DFT results

* Nb3AlC2 (P63/mmc): r2SCAN ρ 6.79 g/cm^3, decomposition energy (negative if stable) 0 meV per atom, cohesive energy (E_coh) 6.99 eV atom⁻¹, electronic density of states at the Fermi level N(E_F) 0.24 per eV per atom
* V5O12 (P21/c): r²SCAN+U ρ 2.97 g/cm^3, decomposition energy (negative if stable) 28 meV per atom